HfI4 (C2/c), interstitial Li, in the growth that favours it most by r²SCAN+rVV10 with HSE06 band edges (remark: further charges may be stable) -> formation energy with Fermi level in mid gap -0.11 eV
Cr3C2 (Cmcm), (130) surface, ending in Cr over C by r²SCAN -> tensile surface stress averaged over directions 3.8 N/m
NiRhBO5 (No. 9) by r²SCAN -> magnetic moment 0.00 μB per atom
CuN3 (I41/amd), (100) surface, ending in CuN3 over N, from the bulk band edges by HSE -> ionization energy 5.14 eV
Li3TlTiS4 (No. 215), lead incorporated on the thallium sublattice (Pb_{Tl}), in the growth regime where the defect forms most readily by r²SCAN+rVV10 with HSE06 band edges (remark: further charges may be stable) -> formation energy with Fermi level at valence band top (charge +1) -1.41 eV, formation energy with Fermi level at valence band top (charge 0) 1.25 eV, formation energy with Fermi level at valence band top (charge -1) 5.32 eV
Ge8Te7Se (No. 160) by r²SCAN+rVV10 -> energy above hull 37 meV/atom, cohesive energy 3.35 eV/atom, density 6.02 g/cm³, formation energy with spin-orbit coupling -0.047 eV/atom
Zn3Se2S (Cc), S vacancy by HSE -> transition level above valence band (+2/0) 1.41 eV, transition level below conduction band (+2/0) 1.26 eV, transition level above valence band (0/-2) 2.52 eV, transition level below conduction band (0/-2) 0.15 eV
V2O5 (vanadium pentoxide) (No. 62), interstitial oxygen (O_{i}), host decomposition products as atomic reservoirs by r²SCAN+rVV10 with HSE06 band edges -> formation energy with Fermi level at valence band top (charge -2) 8.96 eV
BaNi0.25Co0.75O3 (P63/mmc), random alloy by HSE -> theoretical band gap 2.81 eV
CsCuBr3 (cesium copper tribromide) (No. 20), (110) face, Cs-terminated, with Br beneath, from the bulk band edges by r²SCAN+rVV10 -> electron affinity 4.65 eV
ZnAl2GeN4 (I-42m), (101) surface, ending in half a plane of Zn over N, from the bulk band edges by r²SCAN -> ionization energy 6.19 eV
10H-zinc sulfide, interstitial sulfur (S_{i}) by r²SCAN with HSE06 band edges -> emission width at 300 K (electron capture at charge +1) 0.39 eV
GaAs (gallium arsenide), strontium incorporated on the gallium sublattice (Sr_{Ga}) by DD-RSH-CAM -> transition level above valence band (+1/0) 0.26 eV, transition level below conduction band (+1/0) 1.27 eV, transition level above valence band (0/-1) 0.56 eV, transition level below conduction band (0/-1) 0.97 eV
anti-K2NiF4-type Ca4As2O, (103) face, terminated by a half layer of Ca, with As beneath, from the bulk band edges by HSE -> electron affinity 0.37 eV
GaP (gallium phosphide), oxygen incorporated on the phosphorus sublattice (O_{P}) by r²SCAN with HSE06 band edges -> transition level above valence band (+1/0) 1.20 eV, transition level below conduction band (+1/0) 1.06 eV, transition level above valence band (0/-1) 1.63 eV, transition level below conduction band (0/-1) 0.64 eV; vs experimental value: GaP (F-43m): defect level above the valence band = 1.452 eV (for O, deep donor, O0/O+ transition, P site), defect level below the conduction band = 899 meV (for O, donor, photoneutralization threshold)
rock-salt lanthanum phosphide (No. 225), vanadium incorporated on the lanthanum sublattice, in the growth regime where the defect forms most readily by r²SCAN+rVV10 with HSE06 band edges (remark: further charges may be stable) -> formation energy with Fermi level in mid gap 2.62 eV
triclinic CuWO4 (P-1), (100) surface, ending in half a plane of Cu over 2 O, 2 O, W, W, 2 O, 2 O and 2 Cu by r²SCAN -> filled surface states above valence top 0.24 eV, tensile surface stress averaged over directions -1.7 N/m
InGa3Sb4 (No. 215), (110) face, InGaSb2-terminated, with Ga2Sb2 beneath, from the bulk band edges by HSE -> electron affinity 4.21 eV
Zr7P4 (No. 12), (100) face, Zr-terminated, with Zr and ZrP beneath by r²SCAN -> outer atoms move out from slab middle (Zr) -0.04 Å
C15 LuRh2 (Fd-3m), (311) surface, ending in half a plane of Rh over Lu by r²SCAN -> tensile surface stress averaged over directions 2.4 N/m
Si (silicon), germanium–iron defect pair (Ge_{Si}–Fe_{i}) by r²SCAN -> binding energy (positive if they attract) (Ge_Si(0) + Fe_i(+1) → Ge_Si–Fe_i(+1)) -0.03 eV, binding energy (positive if they attract) (Ge_Si(0) + Fe_i(0) → Ge_Si–Fe_i(0)) -0.05 eV
DyCl3 (Cmcm), (001) surface, ending in Cl over DyCl, from the bulk band edges by HSE (remark: 4f levels left out) -> electron affinity 3.86 eV
ThNI (thorium nitride iodide) (No. 129), nitrogen vacancy (V_{N}) by DD-RSH-CAM (remark: further charges may be stable) -> transition level above valence band (+3/+2) 1.38 eV, transition level below conduction band (+3/+2) 2.92 eV, transition level above valence band (+2/+1) 2.25 eV, transition level below conduction band (+2/+1) 2.05 eV
Dy2O2S (dysprosium oxysulfide) (No. 164), neutral dysprosium vacancy (V_{Dy}), Dy-rich growth conditions by r²SCAN -> unrelaxed formation energy 14.01 eV, change of net moment without 4f moments 1 μB